Calculated properties

formula	space group	system	functional	remark	result
LaPtSbO6	P312	(10-10) plane strained biaxially by -2.4%, remaining dimensions unchanged	B3LYP	-	calculated lowest direct bandgap 4.734 eV
Fe2Pt7	P-31m	-	DFT-PBEsol	-	a-axis length 4.745 angstrom; cell parameter along the c axis 6.658 angstrom; density ρ 18.89 g/cm³; mean nearest-neighbour distance 2.664 angstrom; shortest bond length from Fe to its first coordination sphere 2.661 angstrom; d_max from Fe to its first coordination shell 2.740 angstrom
Zr3Co2NiSi3	P3m1	-	MACE-MPA-0 (machine-learned potential)	-	B0 134 GPa
RhBiSe	P2_13	3 GPa	B3PW91	-	calculated lowest direct bandgap 1.667 eV; median photon energy hν for optical transitions 3.228 eV
Cd4S3Te	Cmmm	-	DFT-r2SCAN	-	formation energy from the elements -0.58 eV atom⁻¹
Ni2SiSe4	Fd-3m	-	DFT-PBEsol	-	density of electronic states g(E) within roughly 0.4 eV on either side of the Fermi level 0.587 states/eV per atom; GH 20.87 GPa; VRH-averaged elastic modulus E 58.20 GPa; elastic stiffness constant C11 101.8 GPa; elastic stiffness constant C12 86.54 GPa; elastic stiffness constant C44 39.76 GPa
ordered Hf0.5Zr0.5Si	P4/mmm	+3% uniaxial deformation along [100], cell otherwise fixed	DFT-r2SCAN	-	mean nearest-neighbour distance 2.685 angstrom; shortest bond length from Hf to its first coordination sphere 2.685 angstrom; d_max from Hf to its first coordination shell 2.726 angstrom
Ru2As2TeSe	P-1	2 GPa	DFT-r2SCAN	-	average volume per atom 18.7 A^3/atom
PtPdGe2	Pmn2_1	-	DFT-HSE06	-	density of electronic states g(E) within roughly 0.2 eV on either side of the Fermi level 0.235 states/eV per atom
Ag5GaAs	P4/mmm	-	DFT (LDA)	-	reflectivity at 589 nm 58.79 %; n at 589 nm 2.022; 589 nm extinction coefficient 3.239; n at 193 nm 1.071; 193 nm extinction coefficient 1.556
C5H5NTe3	P-1	at 4.5 GPa	PBE0-1/3	doubtful	calculated lowest direct bandgap 2.051 eV
HfPd2Se6	C2/m	(010) plane strained biaxially by +2%, remaining dimensions unchanged	r²SCAN+rVV10	-	mean nearest-neighbour distance 2.539 angstrom; shortest bond length from Pd to its first coordination sphere 2.489 angstrom; d_max from Pd to its first coordination shell 2.579 angstrom
LiMgFeO3	Imm2	+1.5% [001] uniaxial strain	DFT-r2SCAN	-	average volume per atom 9.0 A^3/atom
CoIr5Si3	I-4m2	-	PET-OMat-S (machine-learned potential)	-	lowest Γ-point phonon frequency excluding acoustic modes (imaginary reported as negative) 60.20 1/cm
NiGe2	Cmce	+0.75% shear strain between [100] and [010]	DFT-PBEsol	-	density of electronic states g(E) within roughly 0.4 eV on either side of the Fermi level 0.369 states/eV per atom; strain energy per atom 0.087 meV atom⁻¹; shear component of the stress tensor 0.280 GPa
NbS	I41md	-	DFT-r2SCAN	-	calculated VBM–CBM gap 0.00 eV